First-principles data

Within rev-vdW-DF2, solid Fe(C10H14O2)(CO)3 (C10H14O2 has SMILES CCCC(=O)OC1=CC=CCC1) (molecular crystal, space group P21/c, 4 formula units per primitive cell) (remark: this method missed its lab check on differences between like compounds) is found to have a zero-point energy change on sublimation of -3.7 kJ/mol. the sublimation Zn2(C6H12NS2)4(s) → Zn2(C6H12NS2)4(g) (C6H12NS2 has SMILES CCN(C(=S)[S-])C(C)C) (crystal of discrete molecules packed in P21/c, 2 f.u. in the primitive cell) was studied in rev-vdW-DF2 (remark: this method missed its lab check on differences between like compounds), where its zero-point energy change on sublimation equals -1.9 kJ/mol.